Simulation summary

amorphous InGaZnO₄ with an amorphous Al₂O₃ overlayer, O atom (bonded to 1 H at 0.99 Å, 1 Zn at 2.04 Å and 2 In at 2.22 to 2.30 Å; bonded to the added H; 2.9 Å into the amorphous InGaZnO4 from the interface) at an O vacancy with added NH (charge +2; 1.4 Å into the amorphous InGaZnO4 from the interface) in a stack by PBEsol ΔSCF on HSE06 geometries (remark: atoms' shifts narrowly missed their lab check; one small model of the interface; includes a wider rearrangement of the stack; the passivant doesn't stay bonded at the defect) => O 1s chemical shift relative to the same atom in the absence of the defect 1.50 eV, initial-state term of ΔE_B(O 1s) relative to the same atom in the defect-free model 0.94 eV, O 1s ΔBE, final-state part (with defect minus without, same atom) 0.56 eV
gaseous Te(vinyl)Cl, name: chloro(vinyl)tellurium by binary-encounter-Bethe (BEB) theory on Hartree-Fock orbitals with an ωB97M-V threshold (remark: not checked against measurements) => electron-impact total ionization cross section (TICS) at 10 eV 0.534 Å², electron-impact total ionization cross section (TICS) at 12 eV 1.22 Å², electron-impact total ionization cross section (TICS) at 15 eV 2.97 Å², electron-impact total ionization cross section (TICS) at 20 eV 5.92 Å², electron-impact total ionization cross section (TICS) at 30 eV 9.77 Å², electron-impact total ionization cross section (TICS) at 50 eV 12.5 Å²
GaCl₃-adsorbed hydroxylated anatase TiO₂ (001) surface, 4.7 terminal OH groups/nm², associative (non-dissociative) adsorption at 0.78 nm⁻² by r2SCAN+rVV10 (remark: the real surface's reconstruction is left out) => energy cost of deforming the surface to its adsorbed geometry 0.48 eV, energy cost of distorting the adsorbate from its free geometry to its adsorbed geometry 0.46 eV, adsorbate-slab interaction energy, excluding deformation energies -2.69 eV, E_ads,nl (nonlocal dispersion part of the adsorption energy) -0.28 eV, change in zero-point vibrational energy on adsorption 0.03 eV, highest harmonic wavenumber of the adsorbate 402 cm⁻¹
GeH₂(OH)-SiH₃ + HO₂⁻ reaction in aqueous solution (Ge–Si bond oxidation, SiGe cluster model), microsolvated by 3 additional H2O, c(etchant) = 1 mol/L, oxidation in multiple steps by LC-ωPBE-D3(BJ)/SMD//B3LYP-D4 (remark: this method missed its lab check; the change with temperature is unreliable; ωB97M-V's barriers for Ge and SiGe are far above those from measured etch rates) => log10(k_Eyring/s⁻¹) per bond at 80 °C with 1 mol/L etchant 2.6
bare (111) face of copper, HfCl4 adsorbed on a full inhibitor layer of 1-octanethiol (bound by OctSH → C8H17S* + ½ H2; 6.1 per nm²), less one molecule per cell,, 1.48 nm² supercell by transition-state theory on r2SCAN+rVV10 (remark: not checked against measurements; with estimated vibrations) => Arrhenius parameter E_a of molecular desorption at 250 °C 0.36 eV, log10 of the pre-exponential for desorption of the adsorbed molecule without reaction, in s⁻¹, at 250 °C 16.5, decadic logarithm of the molecular desorption rate constant in s⁻¹ at 150 °C 12.1, decadic logarithm of the molecular desorption rate constant in s⁻¹ at 250 °C 13.0
amorphous Ga₂O₃ (a-Ga₂O₃), O atom (bonded to 3 Ga; 3.96 Å from the defect) at interstitial H (charge +1; as a hydroxyl; nearest metals Ga at 2.4 Å, Ga at 2.5 Å, Ga at 3.0 Å, Ga at 3.3 Å and Ga at 3.4 Å) by DFT-r2SCAN (remark: such values missed their lab check; a learned potential made the glass) => oxygen-17 quadrupolar coupling C_Q 5.51 MHz, asymmetry η_Q of the quadrupole coupling tensor 0.53
180° (100) domain wall of tetragonal BaTiO₃, in-plane strain η_1 = η_2 = -2% (Voigt), polar axis along 3 by DFT-r2SCAN (remark: the same calculation in r2SCAN+rVV10 missed its lab check) => domain wall width (2ξ, tanh profile) 2.2 Å
the gas-phase dissociative electron attachment e⁻ + C2HF5 → CF3 + CHF2⁻, parent molecule: pentafluoroethane by r2SCAN-D4//ωB97X-D3(BJ) (remark: not checked against measurements) => thermochemical threshold at 0 K 3.25 eV
a-GaZnO (Ga:Zn = 1:2), H atom (neighbours Ga at 1.55 Å (which has 3 O); nearest O at 2.65 and 2.82 Å) at an O vacancy holding one H (charge 0; as H on metal; the missing O was bonded to 3 Ga; nearest metals Ga at 1.7 Å, Ga at 1.9 Å, Ga at 2.1 Å, Zn at 2.6 Å and Zn at 3.4 Å) by LAK on r2SCAN geometries (remark: a learned potential made the glass; it may ionize in a larger cell; this form is never the stable one in HSE06) => local s spin magnetization inside the PAW sphere 0.014 electrons
diamond-cubic germanium in Fd3̄m, Hf at a substitutional site (HfGe), charge state 0, optimized geometry with off-center Hf, similar to an interstitial-vacancy complex by DFT-r2SCAN (remark: rough, as its electronic state depends on the k-points) => d(Hf–Ge) for the 2 closest Ge neighboring Hf or its starting site 2.64 Å, Hf–Ge bond-stretching force constant k (2 closest Ge among the neighbours of Hf and of its original site) 6.6 eV/Å², distance r(Hf–Ge) to the 3rd nearest of the Ge atoms adjacent to Hf or to its site before relaxation 2.65 Å, Hf–Ge stretching force constant for the 3rd nearest Ge among the neighbors of Hf and of its initial site 6.2 eV/Å², distance r(Hf–Ge) to the 4th–5th closest Ge (counting the neighbours of Hf and those of its starting position) 2.68 Å, Hf–Ge stretching force constant for the 4th to 5th nearest Ge among the neighbors of Hf and of its initial site 5.4 eV/Å²
amorphous Si3N4 with 4.3 NH2 and 4.3 NH per nm², reaction N-H* + Ru(tmm)(CO)3 → N-Ru(CO)3(tmm·H)* (Ru(tmm)(CO)3 = tricarbonyl(trimethylenemethane)ruthenium), 1.16 nm² cell by rev-vdW-DF2//r2SCAN+rVV10 (remark: not checked against measurements; its edge-sharing tetrahedra may be unusually reactive; one patch of a glass that a learned potential made; the reference surface relaxed to a lower form; the slab has a lower form) => energy of the adsorbed products relative to the separated reactants -0.23 eV
hydroxylated α-cristobalite SiO₂(101) with 4.9 single silanols per nm², reaction O-SiMe2(NMe2)* + H2O + H2O → O-SiMe2(OH)* + HNMe2 + H2O (co-reactant's ligand exchange; following O-H* + SiMe2(NMe2)2 → O-SiMe2(NMe2)* + HNMe2; the grafted Si is bonded to one O of the surface), 1.63 nm² surface cell by HSE06-D3(BJ)//r2SCAN+rVV10 (remark: r2SCAN+rVV10 missed its lab check on barriers) => activation energy with respect to the adsorbed reactant 0.84 eV, TS energy vs. separated reactants 0.06 eV, reverse reaction barrier relative to the adsorbed product state 1.29 eV, overall energy barrier including desorption (largest rise from any state to a later one) 0.94 eV
vapor-phase elimination of atomic Cl from RuCl₂(CO)₃ to give RuCl(CO)₃ by B2GP-PLYP-D3(BJ)//ωB97X-D3(BJ) (remark: not checked against measurements) => BDE at 0 K 3.02 eV
adsorbed HCOO on the (110) surface of molybdenum, surface cell area 1.12 nm² by optB88-vdW//rev-vdW-DF2 (remark: at best metastable in rev-vdW-DF2; a forced packing, past saturation) => average formation energy ΔE_form per adsorbed species at 12.5 adsorbates/nm², with gaseous H₂O, CH₄ and H₂ as references 1.28 eV
a-InGaO (In:Ga = 1:1), O atom (bonded to 1 In and 2 Ga; 3.43 Å from the defect) at an O vacancy (charge 0; the missing O was bonded to 3 In and 1 Ga; nearest metals Ga at 1.7 Å, In at 2.0 Å, In at 2.5 Å, In at 2.7 Å and In at 3.2 Å) by DFT-r2SCAN (remark: not checked against measurements; a learned potential made the glass; it may ionize in a larger cell; with the core hole its sign may differ) => initial-state O 1s core-level binding energy shift relative to the O average in the defect-free film -0.51 eV, initial-state chemical shift of the O 1s XPS binding energy from the same atom's defect-free value -0.09 eV
moly disilicide (MoSi₂) in I4/mmm, substitutional Ta on the Mo site (TaMo), chemical-potential range limited by precipitation of the pure elements or by vacancies forming spontaneously, without other compounds as competing phases by PBEsol on r2SCAN geometries (remark: not checked against measurements; may not be converged with the cell's size) => solution energy of Ta under Mo-rich conditions, relative to bulk Ta 0.38 eV, solution energy of Ta under Si-rich conditions, relative to bulk Ta -1.42 eV
free-standing ZrO₂ slab (parent phase: monoclinic P21/c, orientation: (011), cation layers: 8), substitutional NH on O sites, 1 per side per 38 Å² cell by r2SCAN+rVV10 (remark: not checked against measurements) => distance between cation planes 1 and 2, counting inward from the surface (average of top and bottom faces) 1.324 Å, distance between cation planes 2 and 3, counting inward from the surface (average of top and bottom faces) 2.244 Å, distance between cation planes 3 and 4, counting inward from the surface (average of top and bottom faces) 1.510 Å, distance between cation planes 4 and 5, counting inward from the surface (average of top and bottom faces) 2.173 Å
monoclinic (P21/c) ZrO₂ with La on 6.25% of cation sites and H on 3.12% of anion sites, 0 GPa, Zr₃₀La₂O₆₂H₂ quasirandom supercell, single configuration by DFT-r2SCAN (remark: not checked against measurements) => mean electronic dielectric constant 4.85
gas-phase ion-pair formation e⁻ + ZnCl(dmp) → Zn(dmp)⁺ + Cl⁻ + e⁻, dmp: 3-dimethylaminopropyl by B2GP-PLYP-D3(BJ)//ωB97X-D3(BJ) (remark: not checked against measurements) => thermochemical threshold at 0 K 6.95 eV
Ga interstitial in a-Si₂N₂O, q = 0, average of the lowest-energy sites of the cells by DD-PBE0 on r2SCAN geometries (remark: not checked against measurements; a learned potential made the glass; the guest binds to a flaw of the glass in some cells; an electronic state is unsure) => dissolution energy with respect to a free Ga atom -1.14 eV
bare (0001) face of ruthenium, reaction HfCp(NMe2)3 → Hf(C5H5)(NMe2)2* + NMe2* (HfCp(NMe2)3 = (cyclopentadienyl)tris(dimethylamido)hafnium) at a full inhibitor layer of butylphosphonic acid (bound by BuPO3H2 → PC4H10O3* + ½ H2; 5.7 per nm²), 1.57 nm² supercell, gas pressure 10 Pa by transition-state theory on rev-vdW-DF2//r2SCAN+rVV10 (remark: not checked against measurements; a surface atom is drawn up, over an unknown barrier; from a constrained structure, not a true saddle; the reference layer relaxed to a lower form; the top may be a constrained point on the way into the layer; with estimated vibrations) => log10 of the rate constant from the adsorbed state in s⁻¹ at 250 °C -53.7
gaseous VO(OiPr)3, name: triisopropoxooxovanadium by B2GP-PLYP-D3(BJ)//ωB97X-D3(BJ) (remark: not checked against measurements; spin-contaminated) => IP_vert 9.57 eV
isolated H⁰–Sc⁰ atom pair, ΔE = E_pair − ΣE_atom, lowest electronic state identified by scalar-relativistic ωB97M-V (remark: not checked against measurements) => potential energy of interaction with the atoms 1.2 Å apart 0.590 eV, potential energy of interaction with the atoms 1.3 Å apart -0.622 eV, potential energy of interaction with the atoms 1.4 Å apart -1.427 eV
NiI₂ on the mixed aluminum/nickel-terminated NiAl (110) surface by optB88-vdW//rev-vdW-DF2 (remark: the same calculation in rev-vdW-DF2 missed its lab check on binding energies) => ΔG_ads (harmonic approximation, 200 °C, 10 Pa) -2.16 eV, ΔG_ads (harmonic approximation, 300 °C, 10 Pa) -1.88 eV, ΔG_ads (harmonic approximation, 400 °C, 10 Pa) -1.61 eV
amorphous indium gallium zinc oxide with an atomic ratio of In:Ga:Zn = 2:2:1, O atom (bonded to 3 In at 2.08 to 2.09 Å), pristine, quenched model 2 by DFT-r2SCAN (remark: such values missed their lab check; a learned potential made the glass) => oxygen-17 quadrupolar coupling C_Q 5.61 MHz, asymmetry η_Q of the quadrupole coupling tensor 0.06
addition MoO₂F₂(g) + SiH₄(g) → Mo(SiH₃O)(OH)F₂(g) by CCSD(T)//ωB97X-D3(BJ) (remark: not checked against measurements) => enthalpy of reaction at 298 K -1.6 kJ/mol
diamond cubic Si in Fd-3m, N on Si's site next to Zn on Si's site, charge 0, spin 1/2, about Cs symmetry, nucleus: Zn with 3 Si at 2.39 to 2.48 Å and 1 N at 2.40 Å, part of the defect, 2.48 Å from the atom with the most spin by r2SCAN on HSE06 geometries (remark: the isotropic part lacks core polarization) => ⁶⁷Zn Fermi contact parameter a -15.2 MHz, b(⁶⁷Zn) (hyperfine convention A∥ = a + 2b) 8.22 MHz
polar Pca2₁ phase of HfO₂ with 3.12 cat.% Ca and compensating vacancies on 1.56% of O sites, (001) film, equibiaxial strain +1%, one SQS realization (Hf₃₁CaO₆₃), lowest unconstrained path found for polarization switching in 32 f.u. by HSE06 on r2SCAN+rVV10 geometries => calculated energy band gap (at the transition state) 5.23 eV
tetragonal (P42/nmc) Hf0.5Zr0.5O2 with Si on 6.25% of the cation sites, clamped to the polar phase's (001) plane at -1% biaxial strain, in its own lowest orientation, one quasi-random Hf15Zr15Si2O64 cell by r2SCAN+rVV10 (remark: not checked against measurements; the tetragonal cell is distorted, and is tetragonal only on average) => mean electronic dielectric constant 4.78
Al(CH₃CH(CH₂)CH₃)3* + CoCl₂* → Al(CH₃CH(CH₂)CH₃)3Cl* + CoCl* on the Al/Co-terminated CoAl(110) surface by rev-vdW-DF2 (remark: this method missed its lab check; the program warned about an electronic state; only an estimate, as no saddle converged; the top lies below the separated reactants or products) => reaction barrier referenced to the separately adsorbed reactants -0.05 eV
reaction Ti(CH3CH(CH2)CH3)(N(CH3)2)2Cl* + H* → Ti(N(CH3)2)2Cl* + CH3CH(CH3)CH3* on Al-terminated Al3Ti(110) by rev-vdW-DF2 (remark: this method puts whole depositions too far uphill) => reaction energy with each species adsorbed separately -0.97 eV
In-Ta co-doped m-ZrO₂ (P21/c), 12.5 cat% In and 12.5 cat% Ta, 0 GPa, Zr₂₄In₄Ta₄O₆₄ quasirandom supercell, single configuration by DFT (LDA) (remark: not checked against measurements) => mean electronic dielectric constant 5.36